Computed values

Ir(111)-(2×2) with 0.25 ML of O in fcc sites, C atom (bonded to 3 H and N; one of 4 alike) of intact adsorbed SiH2(NMe2)2, θ = 0.98 nm⁻²; PBEsol ΔSCF on r2SCAN+rVV10 geometries (remark: its lab check passed, but had no case like this; at best metastable, as a reacted form is lower); core-level C 1s binding energy (from the Fermi level, calibrated to one measured line) 285.20 eV
bare monoclinic HfO2(-111), C atom (in C6H18N3Zr; bonded to 3 H and N; one of 6 alike) of the adsorbed product of the step Zr(NMe2)4 → Zr(NMe2)3* + NMe2*, coverage 0.76 per nm²; PBEsol ΔSCF on r2SCAN+rVV10 geometries (remark: its lab check passed, but had no case like this; the product may have lower forms); core-level C 1s binding energy (from the vacuum level of the adsorbate-free surface, calibrated to one measured line) 290.73 eV
Si0.5Ge0.5(100), with OH on each dimer's Si and H on its Ge, on alternate sides of the row, C atom (in C8H26N4Sn; bonded to 3 H and N; one of 8 alike) of reacted Sn(NMe2)4 (turned into C8H26N4Sn (with H2 from the slab, on Ge)), coverage 0.82 per nm²; r2SCAN ΔSCF on r2SCAN+rVV10 geometries (remark: its lab check passed, but had no case like this; one random arrangement of the alloy; other products may be lower); core-level C 1s binding energy (from the vacuum level of the adsorbate-free surface, calibrated to one measured line) 290.10 eV
pristine AlN (10-10) facet, C atom (in C9H17HfN2; bonded to 3 H and N; 2.5 Å above the adsorbate-free surface's top heavy atom; one of 2 alike) of reacted HfCp(NMe2)3 (split into C9H17HfN2 (on Al and N) and C2H6N (on Al)), θ = 0.59 nm⁻²; HSE06 ΔSCF on r2SCAN+rVV10 geometries (remark: its lab check passed, but had no case like this; other products may be lower); core-level C 1s binding energy (from the vacuum level of the adsorbate-free surface, calibrated to one measured line) 290.69 eV
Si(100)-(2×1), with one OH and one H on each dimer, and every OH on the same side of the row, C atom (in a molecule with no bond to the surface; bonded to 2 H, C and S) of intact adsorbed HexSH, coverage 0.85 per nm²; PBEsol ΔSCF on r2SCAN+rVV10 geometries (remark: its lab check passed, but had no case like this; the surface is metastable, as it has a lower form); core-level C 1s binding energy (from the vacuum level of the adsorbate-free surface, calibrated to one measured line) 290.17 eV
pristine InP (110) facet, C atom (bonded to H, 2 C and Hf; one of 5 alike) of intact adsorbed HfCp(NMe2)3, θ = 0.68 nm⁻²; PBEsol ΔSCF on r2SCAN+rVV10 geometries (remark: its lab check passed, but had no case like this); core-level C 1s binding energy (from the vacuum level of the adsorbate-free surface, calibrated to one measured line) 290.15 eV
non-crystalline Al2O3 carrying 7.2 OH per nm² of surface, C atom (in C2H6In; bonded to 3 H and In; C-In 2.15 Å) of the adsorbed product of the step O-H* + InMe3 → O-InMe2* + CH4, θ = 0.90 nm⁻²; HSE06 ΔSCF on r2SCAN+rVV10 geometries (remark: its lab check passed, but had no case like this; one small patch, and a learned potential made the glass; the surface is metastable, as it has a lower form; the product may have lower forms); core-level C 1s binding energy (from the vacuum level of the adsorbate-free surface, calibrated to one measured line) 289.57 eV
hydroxyl-covered anatase TiO2(001) with a terminal OH density of 4.7 × 10¹⁴ cm⁻², C atom (in C6H18N3Zr; bonded to 3 H and N; one of 6 alike) of the adsorbed product of the step O-H* + Zr(NMe2)4 → O-Zr(NMe2)3* + HNMe2, θ = 0.78 nm⁻²; PBEsol ΔSCF on r2SCAN+rVV10 geometries (remark: its lab check passed, but had no case like this; the real surface's full reconstruction is left out; the product may have lower forms); core-level C 1s binding energy (from the vacuum level of the adsorbate-free surface, calibrated to one measured line) 290.66 eV
ZrO2(-111) (monoclinic, hydroxylated, bridging OH at 4.5 nm⁻²), C atom (bonded to 3 H and C) of intact adsorbed BuOH, θ = 0.75 nm⁻²; PBEsol ΔSCF on r2SCAN+rVV10 geometries (remark: its lab check passed, but had no case like this; a bond of the surface opens); core-level C 1s binding energy (from the vacuum level of the adsorbate-free surface, calibrated to one measured line) 289.73 eV
bare, unpassivated amorphous InGaZnO4, C atom (in a molecule with no bond to the surface; bonded to 2 F and 2 C; one of 4 alike) of intact adsorbed octafluorocyclobutane, θ = 0.86 nm⁻²; r2SCAN ΔSCF on r2SCAN+rVV10 geometries (remark: its lab check passed, but had no case like this; one small patch, and a learned potential made the glass); core-level C 1s binding energy (from the vacuum level of the adsorbate-free surface, calibrated to one measured line) 296.39 eV
hydroxylated (010) surface of β-Ga2O3 with OH densities of 5.8 nm⁻² (terminal) and 5.8 nm⁻² (bridging), C atom (in CHO2; bonded to H and 2 O) of reacted HCOOH (split into CHO2 (on Ga) and H (on O)), θ = 0.73 nm⁻²; PBEsol ΔSCF on r2SCAN+rVV10 geometries (remark: its lab check passed, but had no case like this; other products may be lower; less sure, as electrons probably drifted into a level that the hole pulls down); core-level C 1s binding energy (from the vacuum level of the adsorbate-free surface, calibrated to one measured line) 293.54 eV
clean Mo(110), C atom (in C2H6N; bonded to 3 H and N; one of 4 alike) of the adsorbed product of the step Ti(NMe2)3* → Ti(NMe2)2* + NMe2* (earlier: Ti(NMe2)4 dissociates at its bond to NMe2), θ = 0.89 nm⁻²; r2SCAN ΔSCF on r2SCAN+rVV10 geometries (remark: its lab check passed, but had no case like this; the product may have lower forms); core-level C 1s binding energy (from the Fermi level, calibrated to one measured line) 285.50 eV
hydroxylated α-cristobalite SiO2(101) (single silanols, 4.9 OH/nm²), C atom (in C7H17HfN2O2; bonded to 3 H and N; one of 2 alike) of the adsorbed product of the step O-Hf(NEtMe)3* + HCOOH → O-Hf(NEtMe)2(O2CH)* + HNEtMe (earlier: Hf(NEtMe)4 binds at O-H and loses NEtMe as HNEtMe), θ = 0.61 nm⁻²; HSE06 ΔSCF on r2SCAN+rVV10 geometries (remark: its lab check passed, but had no case like this; the product may have lower forms); core-level C 1s binding energy (from the vacuum level of the adsorbate-free surface, calibrated to one measured line) 290.83 eV
pristine RuAl (110) facet, C atom (bonded to H and 2 C, and to Ru of the surface; one of 5 alike) of intact adsorbed NiCp2, θ = 1.00 nm⁻²; RPBE ΔSCF on r2SCAN+rVV10 geometries (remark: its lab check passed, but had no case like this; partly dissociated, with a bond stretched by over 18%); core-level C 1s binding energy (from the Fermi level, calibrated to one measured line) 284.02 eV
clean NiSi(010) slab (Miller indices referred to the Pnma cell with b shortest), C atom (bonded to H and 2 C, and to Ni of the surface) of intact adsorbed pyrrole, θ = 0.89 nm⁻²; r2SCAN ΔSCF on r2SCAN+rVV10 geometries (remark: its lab check passed, but had no case like this; the thin slab distorts; the surface is metastable, as it has a lower form); core-level C 1s binding energy (from the Fermi level, calibrated to one measured line) 284.59 eV
clean C54 TiSi2(001) surface, C atom (bonded to 3 H and C, and to Ti of the surface) of intact adsorbed SiH3(NiPr2), θ = 0.64 nm⁻²; r2SCAN ΔSCF on r2SCAN+rVV10 geometries (remark: its lab check passed, but had no case like this; the thin slab distorts; the surface is metastable, as it has a lower form; a bond of the surface opens); core-level C 1s binding energy (from the Fermi level, calibrated to one measured line) 285.07 eV
hydroxylated wurtzite ZnO(0001), with 5.6 bridging OH per nm², C atom (in C4H10Al; bonded to 2 H, C and Al; C-C 1.54 Å, C-Al 2.07 Å) of reacted AlEt3 (split into C4H10Al (on O) and C2H5 (on Zn)), coverage 0.92 per nm²; HSE06 ΔSCF on r2SCAN+rVV10 geometries (remark: its lab check passed, but had no case like this; the slab has an unscreened polarization field; the slab's own field lowers the top's lines by roughly 0.2 eV against the substrate's; other products may be lower); core-level C 1s binding energy (from the vacuum level of the adsorbate-free surface, calibrated to one measured line) 287.16 eV
clean Co(0001), C atom (in C11H10Co2O5; bonded to O and Co, and to 3 Co of the surface; one of 3 alike) of the adsorbed product of the step CCTBA → CO* + C11H10Co2O5* (CCTBA dissociates at its Co-C bond), θ = 1.19 nm⁻²; r2SCAN ΔSCF on r2SCAN+rVV10 geometries (remark: its lab check passed, but had no case like this; the product may have lower forms); core-level C 1s binding energy (from the Fermi level, calibrated to one measured line) 285.53 eV
clean W(110), C atom (in C5H5Co; bonded to H, 2 C and Co; one of 5 alike) of the adsorbed product of the step Co(C5H5)(CO)* → Co(C5H5)* + CO* (earlier: CoCp(CO)2 dissociates at its bond to CO), θ = 0.88 nm⁻²; PBEsol ΔSCF on r2SCAN+rVV10 geometries (remark: its lab check passed, but had no case like this; the product may have lower forms); core-level C 1s binding energy (from the Fermi level, calibrated to one measured line) 284.29 eV
bare Ta(110), C atom (in CH3; bonded to 3 H, and to 3 Ta of the surface) of reacted AlMe3 (split into C2H5Al (on Ta), H (on Ta) and CH3 (on Ta)), coverage 0.81 per nm²; r2SCAN ΔSCF on r2SCAN+rVV10 geometries (remark: its lab check passed, but had no case like this; other products may be lower); core-level C 1s binding energy (from the Fermi level, calibrated to one measured line) 284.11 eV
clean Cu(111), C atom (bonded to 2 C and Co, and to Cu of the surface) of intact adsorbed dicobalt hexacarbonyl tert-butylacetylene, θ = 0.67 nm⁻²; RPBE ΔSCF on r2SCAN+rVV10 geometries (remark: its lab check passed, but had no case like this; partly dissociated, with a bond stretched by over 18%); core-level C 1s binding energy (from the Fermi level, calibrated to one measured line) 283.33 eV
pristine Cu2O (111) facet, C atom (in C4H10Ga; bonded to 3 H and C; one of 2 alike) of reacted GaEt3 (split into C4H10Ga (on O) and C2H5CuO (with CuO from the slab, with no bond to the surface)), θ = 0.81 nm⁻²; PBEsol ΔSCF on r2SCAN+rVV10 geometries (remark: its lab check passed, but had no case like this; another termination may be more stable; the surface is metastable, as it has a lower form; includes a rearrangement of the slab; other products may be lower); core-level C 1s binding energy (from the vacuum level of the adsorbate-free surface, calibrated to one measured line) 289.48 eV
non-crystalline Ta2O5 carrying 4.7 OH per nm² of surface, C atom (in C6H17HfN2O; bonded to 3 H and C; one of 2 alike) of the adsorbed product of the step O-Hf(NEtMe)3* + H2O → O-Hf(NEtMe)2(OH)* + HNEtMe (earlier: Hf(NEtMe)4 binds at O-H and loses NEtMe as HNEtMe), θ = 0.79 nm⁻²; PBEsol ΔSCF on r2SCAN+rVV10 geometries (remark: its lab check passed, but had no case like this; one small patch, and a learned potential made the glass; the surface is metastable, as it has a lower form; the product may have lower forms); core-level C 1s binding energy (from the vacuum level of the adsorbate-free surface, calibrated to one measured line) 289.34 eV
pristine TiN (100) facet, C atom (in C3H7O; bonded to 3 H and C; one of 2 alike) of the adsorbed product of the step Ti(OiPr)4 → Ti(OiPr)3* + OiPr*, θ = 0.86 nm⁻²; PBEsol ΔSCF on r2SCAN+rVV10 geometries (remark: its lab check passed, but had no case like this; not fully relaxed in its magnetic state; the product may have lower forms; a charge-transfer final state, so the main line may lie higher); core-level C 1s binding energy (from the Fermi level, calibrated to one measured line) 286.13 eV
clean β-Si3N4(0001) surface, C atom (in C2H6N; bonded to 3 H and N; 1.7 Å above the adsorbate-free surface's top heavy atom) of reacted Ti(NMe2)4 (split into C6H18N3Ti (on N and Si) and C2H6N (on Si)), θ = 0.67 nm⁻²; HSE06 ΔSCF on r2SCAN+rVV10 geometries (remark: its lab check passed, but had no case like this; the surface is metastable, as it has a lower form; other products may be lower); core-level C 1s binding energy (from the vacuum level of the adsorbate-free surface, calibrated to one measured line) 290.38 eV
bixbyite Y2O3(111) fluorinated to 3.1 bridge-bonded F atoms nm⁻², C atom (in CHO2; bonded to H and 2 O) of reacted HCOOH (split into CHO2 (on Y) and H (on O)), θ = 0.52 nm⁻²; PBEsol ΔSCF on r2SCAN+rVV10 geometries (remark: its lab check passed, but had no case like this; other products may be lower; less sure, as electrons probably drifted into a level that the hole pulls down); core-level C 1s binding energy (from the vacuum level of the adsorbate-free surface, calibrated to one measured line) 293.31 eV
adsorbate-free 4H-SiC(11-20) surface, C atom (bonded to 2 H, C and S) of intact adsorbed EtSH, θ = 0.93 nm⁻²; PBEsol ΔSCF on r2SCAN+rVV10 geometries (remark: its lab check passed, but had no case like this; at best metastable, as a reacted form is lower; less sure, as electrons probably drifted into a level that the hole pulls down); core-level C 1s binding energy (from the vacuum level of the adsorbate-free surface, calibrated to one measured line) 291.15 eV; core-level C 1s binding-energy shift (relative to the substrate's own line) 3.05 eV
bare diamond(100) with an (2×1) reconstruction of symmetric dimers, surface C atom (bonded to 3 C, and to O of the adsorbate; 0.1 Å above the adsorbate-free surface's top heavy atom) beside reacted H2O (split into OH (on C) and H (on C)), θ = 0.99 nm⁻²; HSE06 ΔSCF on r2SCAN+rVV10 geometries (remark: other products may be lower); core-level C 1s binding energy (from the vacuum level of the adsorbate-free surface, calibrated to one measured line) 292.05 eV; core-level C 1s binding-energy shift (relative to the substrate's own line) 1.05 eV
bare CoSi2(111) slab whose topmost trilayer is Si–Co–Si, C atom (in CH3; bonded to 3 H, and to Si of the surface) of reacted InMe3 (split into CH3In (on Co and Si), CH3 (on Co and Si) and CH3 (on Si)), θ = 0.91 nm⁻²; r2SCAN ΔSCF on r2SCAN+rVV10 geometries (remark: its lab check passed, but had no case like this; other products may be lower); core-level C 1s binding energy (from the Fermi level, calibrated to one measured line) 283.43 eV
bare Ge(100) in the p(2×2) buckled-dimer reconstruction, C atom (bonded to H, 2 C and Co; one of 5 alike) of intact adsorbed CoCp(CO)2, θ = 0.78 nm⁻²; HSE06 ΔSCF on r2SCAN+rVV10 geometries (remark: its lab check passed, but had no case like this; less sure, as electrons probably drifted into a level that the hole pulls down); core-level C 1s binding energy (from the vacuum level of the adsorbate-free surface, calibrated to one measured line) 290.42 eV
SnO2(110) (rutile), hydroxylated, with 4.7 terminal OH/nm² and 4.7 bridging OH/nm², C atom (in C2H6Al; bonded to 3 H and Al; one of 2 alike) of the adsorbed product of the step O-H* + AlMe3 → O-AlMe2* + CH4, θ = 0.78 nm⁻²; HSE06 ΔSCF on r2SCAN+rVV10 geometries (remark: its lab check passed, but had no case like this; the product may have lower forms); core-level C 1s binding energy (from the vacuum level of the adsorbate-free surface, calibrated to one measured line) 288.09 eV
clean Al(111), C atom (in C12H10Co2O6; bonded to H, C and 2 Co) of reacted dicobalt hexacarbonyl tert-butylacetylene (rearranged), θ = 0.91 nm⁻²; RPBE ΔSCF on r2SCAN+rVV10 geometries (remark: its lab check passed, but had no case like this; other products may be lower; a charge-transfer final state, so the main line may lie higher); core-level C 1s binding energy (from the Fermi level, calibrated to one measured line) 284.02 eV